ZrCuBa2O5 (P4/mmm) / constrained RPA (on PBEsol's bands without spin) / constrained-RPA on-site interaction U for the frontier d manifold: 3.1 eV / U/W (cRPA, frontier d bands): 2.85 / ion-to-ion electron-transfer cost over the orbitals' spread due to hopping: 3.15
P2O2Br8 (P-1) / r2SCAN+D4 / crystallographic density Dx: 3.29 g/cc / formation energy ΔEcp relative to the most competing phases: 37 meV per atom
BeSiN2 (Pmc21) / r2SCAN meta-GGA / net magnetic moment μ: 0.0 μB/atom
FeTl2Se2 (C2/m), double counting: following, kelvin: 600 / PBEsol+DMFT at 600 K, paramagnetic / DMFT gap in the paramagnetic phase: 0.0 eV / largest persistent on-site moment along one axis in the paramagnetic DMFT solution: 3.7 μB / largest DMFT instantaneous on-site magnetic moment (z component): 3.77 μB